DFT results

When monoclinic CuHgInTe3 (No. 8) (calculated at 300 K) is calculated with r2SCAN+rVV10, the frequency at which the normalised accumulated lattice thermal conductivity for 100 nm crystallites reaches 50% is 34 cm⁻¹ and the frequency at which the normalised accumulated lattice thermal conductivity for 100 nm crystallites reaches 90% is 77 cm⁻¹. We ran r2SCAN+U on CuFeAsO6 (C2/c) (at 300 K) and found that its frequency at which the normalised accumulated lattice thermal conductivity for 100 nm crystallites reaches 50% is 109 cm⁻¹ and its frequency at which the normalised accumulated lattice thermal conductivity for 100 nm crystallites reaches 90% is 285 cm⁻¹. We ran r2SCAN meta-GGA on YWN3 (C2/c) (at 300 K) and found that its frequency at which the normalised accumulated lattice thermal conductivity for 100 nm crystallites reaches 50% is 68 cm⁻¹ and its frequency at which the normalised accumulated lattice thermal conductivity for 100 nm crystallites reaches 90% is 173 cm⁻¹. We ran r2SCAN meta-GGA on Zn4Ta2O9 (P-3c1) (at 300 K) and found that its frequency at which the normalised accumulated lattice thermal conductivity for 100 nm crystallites reaches 50% is 63 cm⁻¹ and its frequency at which the normalised accumulated lattice thermal conductivity for 100 nm crystallites reaches 90% is 270 cm⁻¹. When post-perovskite NaZnF3 (No. 63) (calculated at 300 K) is calculated with r2SCAN meta-GGA, the frequency at which the normalised accumulated lattice thermal conductivity for 100 nm crystallites reaches 50% is 90 cm⁻¹ and the frequency at which the normalised accumulated lattice thermal conductivity for 100 nm crystallites reaches 90% is 290 cm⁻¹. When hexagonal SrGaAsO (No. 186) (calculated at 600 K) is calculated with r2SCAN meta-GGA, the frequency at which the normalised accumulated lattice thermal conductivity for 100 nm crystallites reaches 50% is 81 cm⁻¹ and the frequency at which the normalised accumulated lattice thermal conductivity for 100 nm crystallites reaches 90% is 153 cm⁻¹. When RbNdS2 (R-3m) (at 300 K) is calculated with r2SCAN+rVV10, the frequency at which the normalised accumulated lattice thermal conductivity for 100 nm crystallites reaches 50% is 62 cm⁻¹ and the frequency at which the normalised accumulated lattice thermal conductivity for 100 nm crystallites reaches 90% is 120 cm⁻¹. We ran r2SCAN meta-GGA on monoclinic Sr2B2O5 (No. 14) (calculated at 300 K) and found that its frequency at which the normalised accumulated lattice thermal conductivity for 100 nm crystallites reaches 50% is 54 cm⁻¹ and its frequency at which the normalised accumulated lattice thermal conductivity for 100 nm crystallites reaches 90% is 136 cm⁻¹. When SrAgP (P63/mmc) (at 300 K) is calculated with r2SCAN meta-GGA, the frequency at which the normalised accumulated lattice thermal conductivity for 100 nm crystallites reaches 50% is 76 cm⁻¹ and the frequency at which the normalised accumulated lattice thermal conductivity for 100 nm crystallites reaches 90% is 145 cm⁻¹. When orthorhombic FeOF (No. 31) (calculated at 300 K) is calculated with r2SCAN+U, the frequency at which the normalised accumulated lattice thermal conductivity for 100 nm crystallites reaches 50% is 127 cm⁻¹ and the frequency at which the normalised accumulated lattice thermal conductivity for 100 nm crystallites reaches 90% is 298 cm⁻¹. We ran r2SCAN+rVV10 on tetragonal Ga2Se5 (No. 87) (calculated at 300 K) and found that its frequency at which the normalised accumulated lattice thermal conductivity for 100 nm crystallites reaches 50% is 53 cm⁻¹ and its frequency at which the normalised accumulated lattice thermal conductivity for 100 nm crystallites reaches 90% is 141 cm⁻¹. When orthorhombic Ca3InN3 (No. 63) (calculated at 300 K) is calculated with r2SCAN meta-GGA, the frequency at which the normalised accumulated lattice thermal conductivity for 100 nm crystallites reaches 50% is 80 cm⁻¹ and the frequency at which the normalised accumulated lattice thermal conductivity for 100 nm crystallites reaches 90% is 286 cm⁻¹. When triclinic BiInTa2O8 (No. 2) (calculated at 600 K) is calculated with r2SCAN meta-GGA, the frequency at which the normalised accumulated lattice thermal conductivity for 100 nm crystallites reaches 50% is 68 cm⁻¹ and the frequency at which the normalised accumulated lattice thermal conductivity for 100 nm crystallites reaches 90% is 438 cm⁻¹. We ran r2SCAN+rVV10 on orthorhombic Ba3As2O (No. 55) (calculated at 300 K) and found that its frequency at which the normalised accumulated lattice thermal conductivity for 100 nm crystallites reaches 50% is 52 cm⁻¹ and its frequency at which the normalised accumulated lattice thermal conductivity for 100 nm crystallites reaches 90% is 339 cm⁻¹. When orthorhombic Ca3Ga2P4 (No. 58) (calculated at 600 K) is calculated with r2SCAN meta-GGA, the frequency at which the normalised accumulated lattice thermal conductivity for 100 nm crystallites reaches 50% is 67 cm⁻¹ and the frequency at which the normalised accumulated lattice thermal conductivity for 100 nm crystallites reaches 90% is 190 cm⁻¹. When tetragonal CaLa2Se4 (No. 122) (calculated at 600 K) is calculated with r2SCAN+rVV10, the frequency at which the normalised accumulated lattice thermal conductivity for 100 nm crystallites reaches 50% is 48 cm⁻¹ and the frequency at which the normalised accumulated lattice thermal conductivity for 100 nm crystallites reaches 90% is 136 cm⁻¹.